First-principles data

Compound, System, Method, Remark, Result
bare Ti(0001) substrate, "ordered monolayer of the thiol C10H5F17S (R-SH → RS* + ½ H2, R = 1H,1H,2H,2H-perfluorodecyl), Γ = 2.69 molecules nm⁻², 1/cell", r²SCAN+rVV10 on rev-vdW-DF2 geometries, "not checked against measurements; r2SCAN+rVV10's magnetism here may be an artefact; without spin, though the layer may be magnetic", energy change per molecule on reaction of the gas with the uncoated surface (negative if energy is released) -4.02 eV
bare Ni(111) substrate, "ordered monolayer of C6H6O (R-OH → RO* + ½ H2, R = phenyl), Γ = 4.81 molecules nm⁻², 2/cell", optB88-vdW on rev-vdW-DF2 geometries, not checked against measurements, energy change per molecule on reaction of the gas with the uncoated surface (negative if energy is released) -0.99 eV
H–Ge(111) (one H on each surface Ge), "ordered monolayer of the alkyne C8H6 (Ge-H* + R-C≡CH → Ge-CH=CHR*, R = phenyl), Γ = 3.61 molecules nm⁻², 2/cell", optB88-vdW on rev-vdW-DF2 geometries, not checked against measurements, energy change per molecule on reaction of the gas with the uncoated surface (negative if energy is released) -2.36 eV
clean rutile SnO2(110) slab, "ordered monolayer of the thiol C11H24S (R-SH → RS* + H*, R = undecyl, H* on a surface anion), Γ = 2.33 molecules nm⁻², 1/cell", BEEF-vdW on rev-vdW-DF2 geometries, not checked against measurements; sensitive to the slab's thickness, energy change per molecule on reaction of the gas with the uncoated surface (negative if energy is released) -2.25 eV
bare wurtzite ZnO(10-10), "ordered monolayer of the carboxylic acid C7H6O2 (R-COOH → RCOO* + H*, R = phenyl, H* on a surface anion), 3.98 molecules per nm², 2 per cell", BEEF-vdW on rev-vdW-DF2 geometries, not checked against measurements, energy change per molecule on reaction of the gas with the uncoated surface (negative if energy is released) -2.15 eV
bare rutile GeO2(110), "ordered monolayer of the alcohol C8H18O (R-OH → RO* + H*, R = octyl, H* on a surface anion), 2.8 molecules per nm², 1 per cell", BEEF-vdW on rev-vdW-DF2 geometries, not checked against measurements; sensitive to the slab's thickness, energy change per molecule on reaction of the gas with the uncoated surface (negative if energy is released) -1.58 eV
clean monoclinic HfO2(001), "ordered monolayer of the alcohol C10H5F17O (R-OH → RO* + H*, R = 1H,1H,2H,2H-perfluorodecyl, H* on a surface anion), Γ = 3.79 molecules nm⁻², 1/cell", r²SCAN+rVV10 on rev-vdW-DF2 geometries, not checked against measurements; the surface may rebuild to a lower form, energy change per molecule on reaction of the gas with the uncoated surface (negative if energy is released) -3.15 eV
bare Co(0001), "ordered monolayer of the carboxylic acid C13H10O2 (R-COOH → RCOO* + ½ H2, R = biphenyl-4-yl), 4.76 molecules per nm², 2 per cell", optB88-vdW on rev-vdW-DF2 geometries, not checked against measurements, energy change per molecule on reaction of the gas with the uncoated surface (negative if energy is released) -2.10 eV
bare Ir(111) substrate, "ordered monolayer of the carboxylic acid C13H10O2 (R-COOH → RCOO* + ½ H2, R = biphenyl-4-yl), Γ = 5.24 molecules nm⁻², 2/cell", optB88-vdW on rev-vdW-DF2 geometries, not checked against measurements; a thicker slab probably binds a little more strongly, energy change per molecule on reaction of the gas with the uncoated surface (negative if energy is released) -1.67 eV
pristine NiAl(110), "ordered monolayer of the phosphonic acid C12H24F3O3P (R-PO(OH)2 → RPO3H* + ½ H2, R = 12,12,12-trifluorododecyl), Γ = 2.89 molecules nm⁻², 1/cell", BEEF-vdW on rev-vdW-DF2 geometries, not checked against measurements, energy change per molecule on reaction of the gas with the uncoated surface (negative if energy is released) -2.91 eV; surface work function prior to functionalisation 4.91 eV
bare Pt(111), "ordered monolayer of the thiol C2H6S (R-SH → RS* + ½ H2, R = ethyl), 3.75 molecules per nm², 1 per cell", optB88-vdW on rev-vdW-DF2 geometries, not checked against measurements, energy change per molecule on reaction of the gas with the uncoated surface (negative if energy is released) -1.61 eV
clean monoclinic ZrO2(001), "ordered monolayer of the alcohol C8H18O (R-OH → RO* + H*, R = octyl, H* on a surface anion), Γ = 3.73 molecules nm⁻², 1/cell", r²SCAN+rVV10 on rev-vdW-DF2 geometries, not checked against measurements; the surface may rebuild to a lower form, energy change per molecule on reaction of the gas with the uncoated surface (negative if energy is released) -2.75 eV
"bare WC(0001), ending in W", "ordered monolayer of the carboxylic acid C13H26O2 (R-COOH → RCOO* + ½ H2, R = dodecyl), Γ = 5.47 molecules nm⁻², 2/cell", rev-vdW-DF2, "not checked against measurements; a carboxylate has bent over, and binds through its carbon too", energy change per molecule on reaction of the gas with the uncoated surface (negative if energy is released) -3.07 eV; energy change per unit area on reaction of the gas with the uncoated surface (negative if energy is released) -16.8 eV/nm²
pristine RuO2(110), "ordered monolayer of the phosphonic acid C6H7O3P (R-PO(OH)2 → RPO3H* + H*, R = phenyl, H* on a surface anion), Γ = 2.55 molecules nm⁻², 1/cell", BEEF-vdW on rev-vdW-DF2 geometries, "not checked against measurements; r2SCAN+rVV10's magnetism here may be an artefact; without spin, though the layer may be magnetic", energy change per molecule on reaction of the gas with the uncoated surface (negative if energy is released) -3.14 eV
"α-Al2O3 (surface orientation (0001), no adsorbates)", "ordered monolayer of the carboxylic acid C12H25NO2 (R-COOH → RCOO* + H*, R = 11-aminoundecyl, H* on a surface anion), Γ = 2.56 molecules nm⁻², 1/cell", r²SCAN+rVV10 on rev-vdW-DF2 geometries, not checked against measurements, energy change per molecule on reaction of the gas with the uncoated surface (negative if energy is released) -3.13 eV
bare Nb(110) substrate, "ordered monolayer of the carboxylic acid C7H6O2 (R-COOH → RCOO* + ½ H2, R = phenyl), Γ = 3.72 molecules nm⁻², 2/cell", BEEF-vdW on rev-vdW-DF2 geometries, "not checked against measurements; a carboxylate has bent over, and binds through its carbon too", energy change per molecule on reaction of the gas with the uncoated surface (negative if energy is released) -2.75 eV
"Si(111), with one OH on each top Si atom", "ordered monolayer of the aminosilane C16H37NSi (O-H* + R-SiMe2(NMe2) → O-SiMe2R* + HNMe2, R = dodecyl), Γ = 2.61 molecules nm⁻², 1/cell", optB88-vdW on rev-vdW-DF2 geometries, not checked against measurements, energy change per molecule on reaction of the gas with the uncoated surface (negative if energy is released) -2.07 eV
bare RuAl(110), "ordered monolayer of the carboxylic acid C7HF5O2 (R-COOH → RCOO* + ½ H2, R = pentafluorophenyl), 2.66 molecules per nm², 1 per cell", BEEF-vdW on rev-vdW-DF2 geometries, not checked against measurements; r2SCAN+rVV10's magnetism here may be an artefact, energy change per molecule on reaction of the gas with the uncoated surface (negative if energy is released) -1.35 eV; surface work function prior to functionalisation 4.91 eV
bare Rh(111), "ordered monolayer of the phosphonic acid C7H9O3P (R-PO(OH)2 → RPO3H* + ½ H2, R = benzyl), 3.22 molecules per nm², 1 per cell", rev-vdW-DF2, not checked against measurements, energy change per molecule on reaction of the gas with the uncoated surface (negative if energy is released) -1.87 eV; energy change per unit area on reaction of the gas with the uncoated surface (negative if energy is released) -6.0 eV/nm²; surface work function prior to functionalisation 5.46 eV
bare Re(0001) substrate, "ordered monolayer of the amine C4H11N (R-NH2 → RNH2*, R = butyl), Γ = 3.81 molecules nm⁻², 1/cell", r²SCAN+rVV10 on rev-vdW-DF2 geometries, not checked against measurements, energy change per molecule on reaction of the gas with the uncoated surface (negative if energy is released) -1.44 eV; surface work function prior to functionalisation 5.19 eV
bare β-Ga2O3(010), "ordered monolayer of the phosphonic acid C12H27O3P (R-PO(OH)2 → RPO3H* + H*, R = dodecyl, H* on a surface anion), 2.91 molecules per nm², 2 per cell", r²SCAN+rVV10 on rev-vdW-DF2 geometries, "not checked against measurements; the uncoated surface has a lower, rebuilt form; protons moved, so the layer isn't quite the equation's product; includes a rearrangement of the surface", energy change per molecule on reaction of the gas with the uncoated surface (negative if energy is released) -5.10 eV
clean rutile TiO2(110) slab, "ordered monolayer of the carboxylic acid C13H26O2 (R-COOH → RCOO* + H*, R = dodecyl, H* on a surface anion), Γ = 5.23 molecules nm⁻², 2/cell", optB88-vdW on rev-vdW-DF2 geometries, "not checked against measurements; sensitive to the slab's thickness; not every molecule is bonded to the surface; protons moved, so the layer isn't quite the equation's product", energy change per molecule on reaction of the gas with the uncoated surface (negative if energy is released) -2.80 eV
"H-passivated diamond(111) surface, with every outermost C atom capped by one H", "ordered monolayer of the alkyne C10H18 (C-H* + R-C≡CH → C-CH=CHR*, R = octyl), Γ = 5.21 molecules nm⁻², 2/cell", r²SCAN+rVV10 on rev-vdW-DF2 geometries, not checked against measurements, energy change per molecule on reaction of the gas with the uncoated surface (negative if energy is released) -1.91 eV
clean monoclinic WO3(001), "ordered monolayer of the thiol C6HF5S (R-SH → RS* + H*, R = pentafluorophenyl, H* on a surface anion), Γ = 3.69 molecules nm⁻², 2/cell", r²SCAN+rVV10 on rev-vdW-DF2 geometries, "not checked against measurements; protons moved, so the layer isn't quite the equation's product", energy change per molecule on reaction of the gas with the uncoated surface (negative if energy is released) -1.07 eV
bare W(110) substrate, "ordered monolayer of the phosphonic acid C18H39O3P (R-PO(OH)2 → RPO3H* + ½ H2, R = octadecyl), Γ = 4.72 molecules nm⁻², 1/cell", BEEF-vdW on rev-vdW-DF2 geometries, not checked against measurements, energy change per molecule on reaction of the gas with the uncoated surface (negative if energy is released) -3.50 eV; surface work function prior to functionalisation 5.07 eV
pristine TiN(100), "ordered monolayer of the carboxylic acid C12H22O2 (R-COOH → RCOO* + ½ H2, R = undec-10-enyl), Γ = 3.2 molecules nm⁻², 2/cell", rev-vdW-DF2, not checked against measurements, energy change per molecule on reaction of the gas with the uncoated surface (negative if energy is released) -2.97 eV; energy change per unit area on reaction of the gas with the uncoated surface (negative if energy is released) -9.5 eV/nm²; surface work function prior to functionalisation 3.18 eV
"fully OH-capped 4H-SiC(0001) surface, one OH per topmost Si", "ordered monolayer of the aminosilane C8H21NSi (O-H* + R-SiMe2(NMe2) → O-SiMe2R* + HNMe2, R = butyl), Γ = 2.44 molecules nm⁻², 1/cell", BEEF-vdW on rev-vdW-DF2 geometries, not checked against measurements; on the hexagonally stacked one of this polytype's two terraces, energy change per molecule on reaction of the gas with the uncoated surface (negative if energy is released) -0.08 eV
pristine AlN(10-10), "ordered monolayer of the phosphonic acid C7H9O3P (R-PO(OH)2 → RPO3H* + H*, R = benzyl, H* on a surface anion), Γ = 4.32 molecules nm⁻², 2/cell", r²SCAN+rVV10 on rev-vdW-DF2 geometries, "not checked against measurements; protons moved, so the layer isn't quite the equation's product; the molecules pull a cation off the surface, and may etch it", energy change per molecule on reaction of the gas with the uncoated surface (negative if energy is released) -6.31 eV
uncoated beta-Mo2N(001), "ordered monolayer of the thiol C6H6S (R-SH → RS* + ½ H2, R = phenyl), Γ = 3.69 molecules nm⁻², 2/cell", BEEF-vdW on rev-vdW-DF2 geometries, "not checked against measurements; r2SCAN+rVV10's magnetism here may be an artefact; the uncoated surface has a lower, rebuilt form; a ring has leant over, and binds through its carbons", energy change per molecule on reaction of the gas with the uncoated surface (negative if energy is released) -1.77 eV
"bare CoSi2(111), ending in a Si-Co-Si trilayer", "ordered monolayer of the thiol C18H38S (R-SH → RS* + ½ H2, R = octadecyl), Γ = 5.47 molecules nm⁻², 2/cell", BEEF-vdW on rev-vdW-DF2 geometries, not checked against measurements, energy change per molecule on reaction of the gas with the uncoated surface (negative if energy is released) 0.13 eV; surface work function prior to functionalisation 5.36 eV
bare Al(111) substrate, "ordered monolayer of the thiol C11H24S (R-SH → RS* + ½ H2, R = undecyl), Γ = 4.15 molecules nm⁻², 2/cell", r²SCAN+rVV10 on rev-vdW-DF2 geometries, not checked against measurements; a thicker slab binds a little more weakly, energy change per molecule on reaction of the gas with the uncoated surface (negative if energy is released) -2.00 eV
pristine GaN(10-10), "ordered monolayer of the carboxylic acid C13H26O2 (R-COOH → RCOO* + H*, R = dodecyl, H* on a surface anion), Γ = 2.43 molecules nm⁻², 2/cell", BEEF-vdW on rev-vdW-DF2 geometries, not checked against measurements, energy change per molecule on reaction of the gas with the uncoated surface (negative if energy is released) -3.85 eV